Calculated properties

Task: estimate the HSE06+D3(BJ) result for ZrSn2S4Se2 (P3m1) (at 1 GPa).
Answer: lowest optical phonon at the zone centre (negative if imaginary) 30.45 cm⁻¹

Task: estimate the HSEsol result for orthorhombic In2GaN3 (Cmc21).
Answer: calculated band gap 1.16 eV

Task: estimate the SevenNet-0 (machine-learned potential) result for rhombohedral Zn2ScGa3O8 (R-3m).
Answer: elastic constant C44 53.71 GPa, Poisson's ratio (Hill average) 0.326, longitudinal speed of sound in a polycrystal 6.606 km/s, transverse speed of sound in a polycrystal 3.358 km/s and elastic Debye temperature 501.1 K

Q: What does PBEsol give for Al4NP2Sb (P3m1)?
A: The volume is 19.6 Å³/atom.

Task: estimate the r²SCAN result for rhombohedral ZnZrO3 (R-3).
Answer: calculated smallest direct gap 4.516 eV

Q: What does PBEsol give for rhombohedral Ag3WO3F3 (R3)?
A: The formation energy is -1.42 eV/atom.

Task: estimate the PET-OMat-S (machine-learned potential) result for orthorhombic YRuCu (Imma) (biaxially strained by +1% in the (001) plane).
Answer: lowest optical phonon at the zone centre (negative if imaginary) 101.2 cm⁻¹

Task: estimate the PET-MAD-S 1.6 (machine-learned potential) result for rhombohedral La2PtAu (R3m).
Answer: formation energy -1.02 eV/atom

Q: What does vdW-DF-C09 give for hexagonal AuZn5 (P-62m)?
A: The volume is 13.8 Å³/atom.

Q: What does r²SCAN give for tetragonal B2NP (P-4m2) (under an applied pressure of 8 GPa)?
A: The lowest optical phonon at the zone centre (negative if imaginary) is 427.6 cm⁻¹.

Q: What does PBEsol give for Rb2AgInCl6 double perovskite (remark: doubtful)?
A: The mean electronic relative permittivity is 3.860 and the long-wavelength refractive index (mean over directions) is 1.965.

Q: What does N12 give for B3GaN4 (P3m1)?
A: The formation energy is -0.72 eV/atom.

Q: What does HSE06 give for hexagonal HfSiC2 (P63mc)?
A: The calculated band gap is 1.80 eV.

Q: What does HSE06 give for Cu2GeS2Se (Imm2)?
A: The shear modulus (Hill average) is 32.42 GPa, the Young's modulus (Hill average) is 84.16 GPa, the Poisson's ratio (Hill average) is 0.298, the longitudinal speed of sound in a polycrystal is 4.837 km/s, the transverse speed of sound in a polycrystal is 2.595 km/s and the elastic Debye temperature is 319.4 K.

Q: What does vdW-DF-cx give for CoSi (R-3m)?
A: The volume is 12.1 Å³/atom.

Task: estimate the HSE06 result for rhombohedral Sc4InAl2N7 (R3m).
Answer: calculated band gap 1.90 eV